First-principles data

Calculations on Cd5MgS3Te3 (Cm) with MACE-MPA-0 (machine-learned potential) yield a wavenumber of the lowest-lying optical phonon at the Brillouin zone centre (negative if imaginary) of 30.04 cm-1.
Calculations on HfNbCSi (P-3m1) with PET-OMAD-S (machine-learned potential) yield a wavenumber of the lowest-lying optical phonon at the Brillouin zone centre (negative if imaginary) of 82.28 cm-1.
With MACE-MPA-0 (machine-learned potential), we obtain for CdCuZn2O4 (P2/m) a wavenumber of the lowest-lying optical phonon at the Brillouin zone centre (negative if imaginary) of -141.3 cm-1.
With HSE, we obtain for IrPd (I41/amd) a wavenumber of the lowest-lying optical phonon at the Brillouin zone centre (negative if imaginary) of 136.4 cm-1.
With GGA-PBEsol, we obtain for InY3N (Pm-3m, No. 221) a wavenumber of the lowest-lying optical phonon at the Brillouin zone centre (negative if imaginary) of 113.2 cm-1.
With PET-OMat-S (machine-learned potential), we obtain for Ga2Cr2Y (I4/mmm, No. 139) a wavenumber of the lowest-lying optical phonon at the Brillouin zone centre (negative if imaginary) of -26.52 cm-1.
Calculations on Bi2GeN (P63/mmc, No. 194) with MACE-MPA-0 (machine-learned potential) yield a wavenumber of the lowest-lying optical phonon at the Brillouin zone centre (negative if imaginary) of -244.3 cm-1.
Calculations on ScI3 (P63/m, No. 176) with PBEsol+U yield a wavenumber of the lowest-lying optical phonon at the Brillouin zone centre (negative if imaginary) of 29.38 cm-1.
Calculations on CsHAs2MoO9 (P21/c, No. 14) with PET-OMat-S (machine-learned potential) yield a wavenumber of the lowest-lying optical phonon at the Brillouin zone centre (negative if imaginary) of 19.51 cm-1.
With LDA, we obtain for InCoRe (I4mm, No. 107) a wavenumber of the lowest-lying optical phonon at the Brillouin zone centre (negative if imaginary) of 98.76 cm-1.
With PET-OMat-S (machine-learned potential), we obtain for PtRu4 (Immm, No. 71) a wavenumber of the lowest-lying optical phonon at the Brillouin zone centre (negative if imaginary) of 108.8 cm-1.
With HSE06+D3(BJ), we obtain for perfluoronaphthalene (C10F8) (under an applied pressure of 1.5 GPa) a wavenumber of the lowest-lying optical phonon at the Brillouin zone centre (negative if imaginary) of 35.16 cm-1.
Calculations on HgF (I4/mmm, No. 139) with LDA yield a wavenumber of the lowest-lying optical phonon at the Brillouin zone centre (negative if imaginary) of 43.83 cm-1.
Calculations on CdLaCa (I4mm, No. 107) with SevenNet-l3i5 (machine-learned potential) (remark: doubtful: it relaxed to a cell whose proportions differ from the given one's by over 8%) yield a wavenumber of the lowest-lying optical phonon at the Brillouin zone centre (negative if imaginary) of 83.41 cm-1.
Calculations on La4In2O (I4/mmm) with MACE-MPA-0 (machine-learned potential) yield a wavenumber of the lowest-lying optical phonon at the Brillouin zone centre (negative if imaginary) of 39.83 cm-1.
Calculations on SnCo2Fe5 (I4/mmm, No. 139) with GGA-PBEsol yield a wavenumber of the lowest-lying optical phonon at the Brillouin zone centre (negative if imaginary) of 101.6 cm-1.
With r²SCAN, we obtain for CuLaF4 (P4/mmm, No. 123) a wavenumber of the lowest-lying optical phonon at the Brillouin zone centre (negative if imaginary) of -82.04 cm-1.
With BEEF-vdW, we obtain for In3AgAs2S2 (P-4m2, No. 115) a wavenumber of the lowest-lying optical phonon at the Brillouin zone centre (negative if imaginary) of 34.73 cm-1.
With SevenNet-l3i5 (machine-learned potential), we obtain for Al3Fe2Ru (P4/mmm, No. 123) a wavenumber of the lowest-lying optical phonon at the Brillouin zone centre (negative if imaginary) of 120.5 cm-1.
With PET-OMat-S (machine-learned potential), we obtain for Ir2NiSi2 (P3m1) a wavenumber of the lowest-lying optical phonon at the Brillouin zone centre (negative if imaginary) of 43.76 cm-1.
With SevenNet-l3i5 (machine-learned potential), we obtain for Ir2PbS6 (P-31m, No. 162) a wavenumber of the lowest-lying optical phonon at the Brillouin zone centre (negative if imaginary) of 15.67 cm-1.
Calculations on Pd4Zr3Si4 (Immm, No. 71) with MACE-MPA-0 (machine-learned potential) yield a wavenumber of the lowest-lying optical phonon at the Brillouin zone centre (negative if imaginary) of 82.21 cm-1.
With GGA-PBEsol, we obtain for ZnAuLaCa (F-43m, No. 216) a wavenumber of the lowest-lying optical phonon at the Brillouin zone centre (negative if imaginary) of 63.74 cm-1.
Calculations on Pt4MgCa2Ge3 (P-4m2, No. 115) with GGA-PBEsol yield a wavenumber of the lowest-lying optical phonon at the Brillouin zone centre (negative if imaginary) of 43.06 cm-1.
Calculations on Os2TaMg (P4/mmm, No. 123) with HSE yield a wavenumber of the lowest-lying optical phonon at the Brillouin zone centre (negative if imaginary) of 115.6 cm-1.
Calculations on CoCu2In3 (P-3m1) with r²SCAN yield a wavenumber of the lowest-lying optical phonon at the Brillouin zone centre (negative if imaginary) of 71.34 cm-1.
With rVV10, we obtain for β-InSe a wavenumber of the lowest-lying optical phonon at the Brillouin zone centre (negative if imaginary) of 16.49 cm-1.
Calculations on TlPd5Sb (P4/mmm, No. 123) with PET-OMAD-S (machine-learned potential) yield a wavenumber of the lowest-lying optical phonon at the Brillouin zone centre (negative if imaginary) of 82.01 cm-1.
With PET-OMat-S (machine-learned potential), we obtain for Ni3P2 (P-4m2, No. 115) a wavenumber of the lowest-lying optical phonon at the Brillouin zone centre (negative if imaginary) of 123.7 cm-1.
Calculations on Zn4FeTi5 (P4/mmm, No. 123) with GGA-PBEsol yield a wavenumber of the lowest-lying optical phonon at the Brillouin zone centre (negative if imaginary) of 59.20 cm-1.
Calculations on Ir3FeTa2 (Cmmm, No. 65) with PET-OMat-S (machine-learned potential) yield a wavenumber of the lowest-lying optical phonon at the Brillouin zone centre (negative if imaginary) of 64.92 cm-1.
With PET-OMat-S (machine-learned potential), we obtain for Sn3Ag2Ni2 (Amm2, No. 38) a wavenumber of the lowest-lying optical phonon at the Brillouin zone centre (negative if imaginary) of 33.61 cm-1.